First-principles data

compound  symmetry  system  method  remark  result
o-hafnium oxide  Pca21, No. 29  C_O defect, 4-coordinate O site, mean O–Hf bond length 2.18 Å, spin-only moments 1 μB (charge +3) and 0 μB (charge +2)  HSE  it has rearranged away from the named sites; such energies were too low in their lab check  vertical transition energy for radiative electron capture, initial charge state +3 2.01 eV; vertical photoionisation energy for electron release from charge state +2 4.38 eV; vertical emission energy for recombination of a valence band hole with the defect in charge state +2 1.71 eV; vertical valence-band-to-defect transition energy, initial charge +3 4.08 eV
4H-silicon carbide  P63mc, No. 186  (Ge_Si + Si_C) complex, hexagonal Si site plus cubic (k) C site, M(q = +1) = 1 μ_B, M(q = 0) = 0 μ_B  HISS  the same atoms are lower as another defect; such values missed their lab check  vertical transition energy for radiative electron capture, initial charge state +1 2.80 eV; vertical photoionisation energy for electron release from charge state 0 3.60 eV; vertical emission energy for recombination of a valence band hole with the defect in charge state 0 0.08 eV; vertical valence-band-to-defect transition energy, initial charge +1 0.88 eV
α-gallium nitride  -  (Li_Ga + S_N) complex, spin state with total moment 2 μB for defect charge +1 and 1 μB for defect charge 0  r²SCAN  one charge would lose its carrier to a band; such energies were too low in their lab check  vertical transition energy for radiative electron capture, initial charge state +1 2.04 eV; vertical valence-band-to-defect transition energy, initial charge +1 0.32 eV
low quartz (silica)  -  (V_O + V_O) complex, μ_tot(q = +1) = 1 μB, μ_tot(q = 0) = 0 μB, q = +1 in a metastable atomic configuration  HSE  one charge is never the lowest (negative U); such energies were too low in their lab check  vertical transition energy for radiative electron capture, initial charge state +1 4.00 eV; vertical photoionisation energy for electron release from charge state 0 7.74 eV; vertical emission energy for recombination of a valence band hole with the defect in charge state 0 0.09 eV; vertical valence-band-to-defect transition energy, initial charge +1 3.82 eV
diamond cubic silicon  Fd-3m, No. 227  (Au_Si + Li_i) complex, spin state with total moment 2 μB for defect charge 0 and 1 μB for defect charge -1  r²SCAN  the spin is unsure; such energies were too low in their lab check  vertical transition energy for radiative electron capture, initial charge state 0 0.16 eV; vertical photoionisation energy for electron release from charge state -1 0.30 eV; vertical emission energy for recombination of a valence band hole with the defect in charge state -1 0.48 eV; vertical valence-band-to-defect transition energy, initial charge 0 0.62 eV